Computed values

Compound, Space group, Functional, Remark, Result
Ba₄N₂HCl, "R3̄m, rhombohedral", MGGAC, -, mh* (harmonic average over directions) 1.823 m_0
BaCu₃O₄, "Cmmm, orthorhombic", r²SCAN, "doubtful: the run may have ended in a false, metastable or unconverged electronic or spin state", density of states N(E) averaged over approximately EF ± 0.2 eV 0.406 states/eV per atom